Q: What does DFT-HSE06 give for triclinic CuInSeSiTe$_{3}$ (P1)?
A: The volume is 29.2 Å³ per atom.

Q: What does DFT-HSE06 give for orthorhombic C$_{3}$Ge$_{7}$ (Imm2)?
A: The volume is 15.8 Å³ per atom.

Q: What does DFT (LDA) give for Si3C2Ge (Cm)?
A: The volume is 13.4 Å³ per atom.

Q: What does HSE03 give for YWO4 (C2/c)?
A: The volume is 12.0 Å³ per atom.

Q: What does DFT-HSE06 give for NbNi (P4/mmm)?
A: The volume is 13.9 Å³ per atom.

Q: What does DFT-PBEsol give for Ga3Al5As4Sb4 (R3m)?
A: The volume is 25.8 Å³ per atom.

Task: estimate the MACE-MPA-0 (machine-learned potential) result for tetragonal CdCuMgSe$_{4}$Zn (I$\bar{4}$).
Answer: volume 25.8 Å³ per atom

Q: What does PBEsol+D3 give for Cd2Zn4SeS5 (P1)?
A: The volume is 20.8 Å³ per atom.